At the r²SCAN level, Mg₄ZrPd₅ in #123 shows a resistivity–mean free path product along the worst axis of 15.7 ×10⁻¹⁶ Ω m².
At the r²SCAN level, Sc₂RuIn in #123 shows a resistivity–mean free path product along the worst axis of 23.6 ×10⁻¹⁶ Ω m².
At the r²SCAN level, BaAg₄Sb₂ in #136 shows a resistivity–mean free path product along the worst axis of 52.4 ×10⁻¹⁶ Ω m².
At the r²SCAN level, CaBiOsO₆ in #163 shows a resistivity–mean free path product along the worst axis of 112 ×10⁻¹⁶ Ω m² and a spin polarisation of the current of 100 %.